NaUTeO6 (C2/m) by r2SCAN => magnetic moment 0.00 Bohr magnetons per atom
K2ScTcO6 (Fm-3m) by r2SCAN => magnetic moment 0.00 Bohr magnetons per atom
Y₄SnCN₂ (P3m1) by PBE => magnetic moment 0.00 Bohr magnetons per atom
NbO2I (P21/m) by HSE06 => calculated lowest direct bandgap 1.93 eV
NbOBrCl (C2), start: r²SCAN by G0W0 from r²SCAN => smallest vertical quasi-particle gap at the G₀W₀ level with an r²SCAN reference 2.27 eV, offset of the smallest direct gap above the band gap in G0W0 starting from r2SCAN 0.09 eV
Mg₃Ga₄S₉ (P-3m1) by r²SCAN+rVV10, averaged at 300 K => mean hole effective mass mh* 2.34 m0
SrBi₂ (Cmcm) by r2SCAN => calculated energy band gap 0.00 eV
Hg₃AsS₄Cl (P6₃mc), temperature: 300, bands: hse06, carriers: electrons, doping: 19 by phonons at Γ and the response to a field (r²SCAN+rVV10) => static dielectric constant used in AMSET 15.4, effective POP energy 18 meV
Ba₂HfNbO₆ (P4/mmm) by r²SCAN+rVV10 => magnetic moment 0.09 Bohr magnetons per atom
TlPb2Nb3O10 (C2/m) by r2SCAN (remark: or more) => largest principal effective mass of holes 50 m0
AsSeI (P2₁/c) by r²SCAN+rVV10, averaged at 300 K => mean hole effective mass mh* 2.113 m0
Sr(IO₃)₂ (P2₁) by r2SCAN => magnetic moment 0.00 Bohr magnetons per atom
Na₅Hf₂F₁₃ (C2/m) by r2SCAN => magnetic moment 0.00 Bohr magnetons per atom
Ta₂VC₂ (R-3m) by r2SCAN => crystallographic density Dx 12.22 g/cm³, energy relative to competing phases 66 meV per atom, cohesive energy of the solid 7.79 eV atom⁻¹, electronic density of states at the Fermi level N(EF) 0.32 per eV per atom
GaHf₂GeTe₂ (P-4m2) by r²SCAN+rVV10 => E_f -0.74 eV atom⁻¹
CeHg2O2F4 (P-3m1) by r²SCAN+rVV10 => magnetic moment 0.00 Bohr magnetons per atom